Compound; Symmetry; Case; Theory; Remark; Result
Al1 Ga3 N6 Sc2; P3m1; +1% uniaxial strain along [0001]; MACE-MPA-0 (machine-learned potential); -; volume 10.2 Å³/atom
HgMgS2; P3m1; +1% uniaxial strain along [0001]; BLYP; -; theoretical smallest direct gap 0.781 eV
D022 VAl₃; I4/mmm; -; PBEsol+SOC; -; "density of states within about 0.2 eV of the Fermi level 0.205 states/eV per atom; mean Fermi velocity 2.142 10⁵ m/s"
Ge1 O6 Zr2; I4/mmm; -; PBE; -; volume 10.7 Å³/atom
N7 Ti4 Zr3; Immm; -2% biaxial strain in the (100) plane; PBE; -; theoretical band gap 0.00 eV
rock-salt VC; Fm3̄m; -; GFN1-xTB (tight binding); -; bulk modulus 213 GPa
Fe; Im3̄m; spins alternating (110) planes; PBEsol; doubtful: it includes the strain energy of another functional's geometry; energy relative to the ferromagnetic start 96.67 meV per Fe atom
Cl2 Co1; -; nanosheet, +2.4% biaxial strain in its plane; PBE; -; net moment 1.00 μB/atom
Al1 O4 Ta1; Cmmm; -; PBE; -; theoretical smallest direct gap 1.962 eV
Al1 Cd1 Ga1 Se4; I4̄; -; SevenNet-0 (machine-learned potential); -; volume 26.9 Å³/atom
Al1 In2 N4 Y1; Pmm2; -; PBE; doubtful: the gap is so narrow that the bands may be crossed or inverted; theoretical band gap 0.12 eV
Mo1 O6 Re1; P2₁/m; -; PBE; -; "lattice constant a 6.601 Å; lattice constant b 5.364 Å; lattice constant c 6.603 Å; density 5.670 g/cm³; mean distance to the nearest neighbour 1.846 Å; β of the conventional cell 108.7 °"
Ir5CoAl6; Cmmm; +2% uniaxial strain along [100], other dimensions held; PBE; -; theoretical band gap 0.00 eV
PtSn3P2; P1; -1.6% biaxial strain in the (001) plane; PBEsol; -; "longest distance from Sn to its first shell of neighbours 2.809 Å; strain normal to the (001) plane 1.631 %"
C4 Nb1 Ta2 Ti1; Cmmm; +6.75% shear strain between [100] and [001]; r²SCAN; -; "mean distance to the nearest neighbour 2.140 Å; shortest distance from Ta to its first shell of neighbours 2.146 Å; longest distance from Ta to its first shell of neighbours 2.296 Å"
O6 Si2 Zr1; C2; -; PBE; doubtful; hole mass (harmonic mean over directions) 4.180 m_e
ordered AgI₀.₅Br₀.₅; Imm2; -; GFN1-xTB (tight binding); -; volume 27.1 Å³/atom
CoSi; F-43m; -; r²SCAN; -; density of states within about 0.2 eV of the Fermi level 0.448 states/eV per atom
ordered InP₀.₂₅As₀.₇₅; Cm; -; HSE06+D3(BJ); -; theoretical smallest direct gap 0.385 eV
WMoS3Se; P3m1; -; LDA; -; mean electron mass 0.63 m_e
ordered Hg₀.₅Zn₀.₅Se; P3m1; -; PET-OMat-S (machine-learned potential); -; energy of formation -0.42 eV/atom
N6 Nb1 Ta5; Imm2; -0.8% biaxial strain in the (001) plane; PET-OMat-S (machine-learned potential); -; volume 11.5 Å³/atom
Fe1 La1 O2 S1; P4/mmm; -; PET-OMat-S (machine-learned potential); -; bulk modulus 121 GPa
Au1 In2; P3̄m1; -; LDA; without LO-TO splitting; top optical phonon 150 cm-1
Zr5SiN8; R-3m; -; PET-OMat-S (machine-learned potential); -; "shear modulus (Hill average) 76.62 GPa; Young's modulus (Hill average) 203.1 GPa; elastic constant C11 353.6 GPa; elastic constant C12 135.7 GPa; elastic constant C13 114.2 GPa; elastic constant C33 312.4 GPa"
La2Mg17; R-3m; -; r²SCAN; -; energy of formation -0.09 eV/atom
Heusler TiAlRu₂; Fm3̄m; -; MACE-MPA-0 (machine-learned potential); without LO-TO splitting; top optical phonon 318 cm-1
Ag2 Al2 S3 Se1; C2; +3% biaxial strain in the (001) plane; PBE+D3(BJ); -; hole mass (harmonic mean over directions) 0.584 m_e
As1 Cl1 Ta1; -; nanosheet, +0.8% uniaxial strain along a shortest lattice vector; AM05; doubtful: the cells may differ in a second way, such as a distortion that only some of them made, so their differences needn't come from the stated change; density of states within about 0.2 eV of the Fermi level 0.441 states/eV per atom
ordered Sb₂Se₀.₅Te₂.₅; P1; +2% biaxial strain in the (100) plane; HSE06@PBE; -; theoretical band gap 0.44 eV
Hf2 O8 Sn1 Ti1; P2; -; PBEsol; -; energy of formation -3.03 eV/atom
Ga5AlAs3Sb3; R3; -; PBEsol; -; density of states within about 0.4 eV of the Fermi level 0.050 states/eV per atom